{"formula": "orthorhombic tungstic oxide", "sg": "Cmcm", "case": "under +3% shear between [001] and [100]", "xc": "r2SCAN", "average electron effective mass [m_0]": 0.38, "observed": "unstrained WO3 (P21/c): electron mass = 0.9 m_e (298 K, approximate value)"}